Computed values

adsorbate-free Ge(100) with buckled Ge-Ge dimers in a p(2×2) arrangement, surface Ge atom (bonded to 3 Ge, and to F of the adsorbate; 0.5 Å below the adsorbate-free surface's top heavy atom; one of 2 alike) beside reacted F2 (split into 2 × F (on Ge)), surface concentration Γ = 0.78 nm⁻² by r2SCAN ΔSCF on r2SCAN+rVV10 geometries (remark: a 3p hole stands in for the 3d one; other products may be lower) => core-level Ge 3d5/2 binding energy (from the vacuum level of the adsorbate-free surface, calibrated to one measured line) 34.33 eV, core-level Ge 3d5/2 binding-energy shift (relative to the substrate's own line) 0.53 eV, initial-state part of the Ge 3d5/2 shift (relative to the substrate's own line) 0.23 eV, final-state (screening) part of the Ge 3d5/2 shift (relative to the substrate's own line) 0.30 eV
Si₀.₅Ge₀.₅(100) with every Si–Ge dimer saturated by OH (on Si) and H (on Ge), adjacent dimers in a row oppositely oriented, surface Ge atom (bonded to H and 2 Ge, and to C of the adsorbate; 1.4 Å below the adsorbate-free surface's top heavy atom) beside reacted acetylacetone (enol) (inserted into a surface Ge-Si bond), surface concentration Γ = 0.82 nm⁻² by PBEsol ΔSCF on r2SCAN+rVV10 geometries (remark: one random arrangement of the alloy; a 3p hole stands in for the 3d one; other products may be lower) => core-level Ge 3d5/2 binding energy (from the vacuum level of the adsorbate-free surface, calibrated to one measured line) 33.67 eV, core-level Ge 3d5/2 binding-energy shift (relative to the substrate's own line) 0.30 eV